{"formula": "lanthanum tin oxide (La2SnO)", "case": "(001) film, about 9 Å thick (on the ordered crystal's own axes), with Pr for the outermost La", "xc": "DFT (r2SCAN)", "average DOS within approximately ±0.2 eV of the Fermi level [states/eV per atom]": 1.297, "spin polarisation near the Fermi level [%]": 80.66, "largest atomic spin magnetic moment [μB]": 2.110}